Simulation summary

[GGA-PBEsol] (111)-oriented Nb3W surface [Fm-3m, No. 225]: surface formation energy = 2.89 J/m^2
[r2SCAN meta-GGA] (210)-oriented Cu2B2Se3S surface [Pmn21, No. 31]: surface formation energy = 0.22 J/m^2
[r²SCAN+rVV10] (20-21)-oriented PdPt2Te3 surface [P63/mmc, No. 194]: surface formation energy = 0.66 J/m^2
[r2SCAN meta-GGA] YOF [P4/n], (121) surface: surface formation energy = 0.85 J/m^2
[r²SCAN+U] NiV2O6 [P21/c], (11-1) surface: surface formation energy = 0.64 J/m^2
[r2SCAN meta-GGA] (103)-oriented NdNi2Sb2 surface [I4/mmm, No. 139], no spin: surface formation energy = 0.51 J/m^2
[r2SCAN meta-GGA] (10-2)-oriented Fe3Al2Si3 surface [P-1, No. 2], no spin: surface formation energy = 2.10 J/m^2
[r2SCAN meta-GGA] (20-21)-oriented Mn3Bi2Sb surface [P63/mmc, No. 194]: surface formation energy = 0.71 J/m^2